First-principles data

crystal	symmetry	system	functional	energy relative to the unstrained cell [meV/atom]	shear stress [GPa]
LaYTa2O8	P2	+4.5% shear strain between [010] and [100]	MACE-MPA-0 (machine-learned potential)	4.818	2.528